First-principles data

crystal, system, functional, remark, nuclear quadrupole coupling constant C_Q of ⁶⁷Zn [MHz]
low-density amorphous InGaZnO4 (4.75 g/cm³), "Zn atom (bonded to 4 O at 1.95 to 2.03 Å), quenched structure 3, no defects", LAK on r2SCAN geometries, such values missed their lab check; a learned potential made the glass, 9.9